r2SCAN with half a core hole gives the mean spectrum of 8 random O atoms in amorphous InGaZnO4 cooled from the melt at 270 K/ps (defect-free, melt-quenched sample 3, broadened by 1 eV, energy scale aligned to the experimental peak of ZnO) (remark: such values missed their lab check; a learned potential made the glass) a X-ray absorption onset E_onset at the O K edge (0.25 Mb criterion) of 531.70 eV, an O K-edge XAS centroid (528–548 eV) of 538.71 eV and a position of the only O K-edge absorption peak of 536.0 eV.